Computed values

crystal  space group  functional  formation enthalpy [eV per atom]
Ca6RhAu2  P-62m  DFT-r2SCAN  -0.56
orthorhombic ScZnGaAl  Pmmm, orthorhombic  DFT-r2SCAN  -0.48
Cs2TlV3F12  P-1  r2SCAN+U  -3.10
Sc2Cu6Al5  Pm-3  DFT-r2SCAN  -0.41
rhombohedral Na₄Ce₃InS₈  R3̄m, rhombohedral  DFT-r2SCAN  -1.81
ZrCuSiAs-type LaMnAsO  -  DFT-r2SCAN  -2.20
Ag8BiTe6  R-3  r2SCAN+rVV10  -0.07
tetragonal HfTaSi  I4/mmm, tetragonal  DFT-r2SCAN  -0.70
trigonal Ti₂Co₄Ga₃  P3̄m1, trigonal  DFT-r2SCAN  -0.39
rhombohedral chromium gallium carbide  R3̄m, rhombohedral  DFT-r2SCAN  -0.08
monoclinic GdY₃(PO₄)₄  Cm, monoclinic  DFT-r2SCAN  -3.29
monoclinic Rb₂NpBr₄Cl₂  C2/m, monoclinic  r2SCAN+U  -1.98
ZrH2S  Pmmn  DFT-r2SCAN  -0.94
MgAu14Sn  Amm2  DFT-r2SCAN  -0.07
orthorhombic KCoF₄  Cmcm, orthorhombic  r2SCAN+U  -2.53
monoclinic Cs₂ZnFe₃F₁₂  C2/m, monoclinic  r2SCAN+U  -2.77
tetragonal Cs₂RbSr₂Cl₇  I4/mmm, tetragonal  r2SCAN+rVV10  -2.58
orthorhombic TiGeSi  Fdd2, orthorhombic  DFT-r2SCAN  -0.43
monoclinic ordered ZrGe₀.₇₅Si₀.₂₅  Pm, monoclinic  DFT-r2SCAN  -0.90
LaRuAsN  P4/nmm  DFT-r2SCAN  -0.98
tetragonal Ba₄SbP₂  I4̄2d, tetragonal  r2SCAN+rVV10  -1.21
monoclinic Sr₂CaSbO₆  C2/m, monoclinic  DFT-r2SCAN  -2.52
CaMg9Zn2  I41/amd  DFT-r2SCAN  -0.07
AcMo2O7F  P2/c  DFT-r2SCAN  -2.68